{"compound": "Ca₂Ni₁₂Ge₇", "space_group": "P6̄", "method": "DFT (r2SCAN)", "formation energy per atom [eV atom⁻¹]": -0.39}
{"compound": "VW₄Cr₅", "space_group": "P4/mmm", "method": "DFT (r2SCAN)", "formation energy per atom [eV atom⁻¹]": 0.11}
{"compound": "Ba₂Zn₁₅Ga₂", "space_group": "R3̄m", "method": "DFT (r2SCAN)", "formation energy per atom [eV atom⁻¹]": -0.17}
{"compound": "FrRaP", "space_group": "Pnma", "method": "r2SCAN+rVV10", "formation energy per atom [eV atom⁻¹]": -0.79}